DFT results

Calculations on NpB2 in P6/mmm with DFT (PBEsol) yield a θD from elastic constants of 587.8 K.

With r2SCAN meta-GGA, we obtain for tetragonal lithium hexafluorotantalate (LiTaF6) in P42/mcm, no. 132 a θD from elastic constants of 229.0 K.

With r2SCAN meta-GGA, we obtain for CsRbZnH4 in Cmcm a θD from elastic constants of 212.5 K.

Calculations on orthorhombic Co1 Mn1 Ni1 V1 in Pmmm, no. 47 with DFT (PBEsol) (remark: doubtful) yield a θD from elastic constants of 569.6 K.

Calculations on trigonal As1 In2 P1 in P3m1, no. 156 with r2SCAN meta-GGA yield a θD from elastic constants of 272.3 K.

Calculations on rhombohedral I1 P1 Sr2 in R-3m, no. 166 with HSE06 hybrid DFT yield a θD from elastic constants of 219.9 K.

Calculations on trigonal Al1 Ga1 O6 W1 in P-31c, no. 163 with r2SCAN meta-GGA yield a θD from elastic constants of 626.9 K.

With r2SCAN meta-GGA, we obtain for orthorhombic Al5 Co1 Ru1 Ta1 in Pmm2, no. 25 a θD from elastic constants of 400.4 K.